{"compound": "Ag1 Cs2 S4 Ta1", "space_group": "P-1", "method": "HSE06", "calculated least direct gap [eV]": 3.19}
{"compound": "Ba2 Mo1 O4", "space_group": "I4/mmm", "method": "r2SCAN", "volume [Å³/atom]": 16}